Calculated properties

r²SCAN run on amorphous In-Zn-O with In:Zn = 1:2, Zn atom (bonded to 5 O; 3.16 Å from the defect) at an O vacancy holding two H (charge +2; as one H on metal and a hydroxyl; the missing O was bonded to 2 In and 2 Zn; nearest metals Zn at 1.9 Å, In at 2.0 Å, In at 2.3 Å, Zn at 3.0 Å and Zn at 3.5 Å) (remark: such values missed their lab check; a learned potential made the glass) finished: ⁶⁷Zn quadrupolar coupling constant C_Q = -14.9 MHz, electric-field-gradient (EFG) asymmetry η = 0.37